[DFT-PBEsol] Zr3Ni2Cu [P4/mmm]: DOS near EF (about ±0.2 eV) = 1.191 states/eV per atom